Calculated properties

We ran r2SCAN meta-GGA on BiGaSO6 (P312) and found that its lattice parameter along the a axis is 4.878 Å, its c lattice constant is 4.922 Å, its ρ is 6.659 g cm⁻³ and its average nearest-neighbor distance ⟨dNN⟩ is 1.790 Å. When ZrNbGe2Sb2 (No. 99) is calculated with r2SCAN meta-GGA, the lattice parameter along the a axis is 3.773 Å, the c lattice constant is 8.482 Å, the ρ is 7.878 g cm⁻³, the average nearest-neighbor distance ⟨dNN⟩ is 2.805 Å, the shortest center-to-vertex distance in the Ge coordination polyhedron is 2.668 Å and the longest Ge bond length in the first coordination shell is 2.868 Å. When CH4 (No. 217) (pressure: 1 GPa) is calculated with HSE06+D3 (remark: doubtful: two programs disagree under rVV10), the lattice parameter along the a axis is 4.309 Å and the relative volume change is -14.83 %. We ran r2SCAN meta-GGA on Ca4GeP (P4/mmm) and found that its lattice parameter along the a axis is 4.947 Å, its c lattice constant is 6.969 Å, its ρ is 2.569 g cm⁻³, its average nearest-neighbor distance ⟨dNN⟩ is 3.018 Å and its average distance from Ge to its 8 nearest neighbors is 3.037 Å. We ran r2SCAN meta-GGA on AlBP2 (No. 31) and found that its lattice parameter along the a axis is 3.470 Å, its cell length b is 6.316 Å, its c lattice constant is 5.733 Å, its ρ is 2.636 g cm⁻³, its average nearest-neighbor distance ⟨dNN⟩ is 2.075 Å and its shortest center-to-vertex distance in the P coordination polyhedron is 1.974 Å. When SrCO3 (No. 160) (uniaxially strained by -1.5% along [0001]) is calculated with HSE06 hybrid DFT, the lattice parameter along the a axis is 5.150 Å, the c lattice constant is 8.488 Å, the ρ is 3.771 g cm⁻³, the average nearest-neighbor distance ⟨dNN⟩ is 1.537 Å, the shortest center-to-vertex distance in the Sr coordination polyhedron is 2.550 Å and the longest Sr bond length in the first coordination shell is 2.742 Å. Experiment gives unstrained SrCO3 (strontianite, Pnma) a density of 3.7 g/cm³. When the gallium aluminum phosphide GaAl2P3 (No. 119) (pressure: 1 GPa) is calculated with r2SCAN meta-GGA, the lattice parameter along the a axis is 3.852 Å, the c lattice constant is 16.32 Å, the ρ is 2.970 g cm⁻³, the average nearest-neighbor distance ⟨dNN⟩ is 2.357 Å, the shortest center-to-vertex distance in the P coordination polyhedron is 2.356 Å and the longest P bond length in the first coordination shell is 2.360 Å. When TiNbGe2As2 (No. 99) is calculated with r2SCAN meta-GGA, the lattice parameter along the a axis is 3.563 Å, the c lattice constant is 7.936 Å, the ρ is 7.185 g cm⁻³, the average nearest-neighbor distance ⟨dNN⟩ is 2.641 Å and the average distance from Nb to its 9 nearest neighbors is 2.748 Å. When ZrW2S5Se (No. 8) (+2.25% (001) biaxial strain) is calculated with r²SCAN+rVV10, the lattice parameter along the a axis is 13.82 Å, the cell length b is 3.413 Å, the c lattice constant is 8.543 Å, the ρ is 6.149 g cm⁻³, the average nearest-neighbor distance ⟨dNN⟩ is 2.462 Å and the shortest center-to-vertex distance in the W coordination polyhedron is 2.380 Å. We ran GGA-PBEsol on the silver indium selenide AgInSe2 (No. 12) and found that its lattice parameter along the a axis is 6.826 Å, its cell length b is 3.940 Å, its c lattice constant is 6.837 Å, its ρ is 7.291 g cm⁻³, its average nearest-neighbor distance ⟨dNN⟩ is 2.787 Å and its average distance from Se to its 6 nearest neighbors is 2.788 Å. As measured, AgInSe2 (chalcopyrite, I-42d) has a density of 5.81 g/cm³ (X-ray). We ran r2SCAN meta-GGA on In2GaAl2N5 (R3m) and found that its lattice parameter along the a axis is 3.275 Å, its c lattice constant is 40.69 Å, its ρ is 5.578 g cm⁻³ and its average nearest-neighbor distance ⟨dNN⟩ is 1.948 Å. When the cesium rubidium rhenium oxide CsRb2ReO4 (No. 82) (+0.8% (001) biaxial strain) is calculated with r2SCAN meta-GGA, the lattice parameter along the a axis is 6.592 Å, the c lattice constant is 8.154 Å, the ρ is 5.193 g cm⁻³, the average nearest-neighbor distance ⟨dNN⟩ is 2.229 Å, the shortest center-to-vertex distance in the Re coordination polyhedron is 1.821 Å and the longest Re bond length in the first coordination shell is 1.821 Å.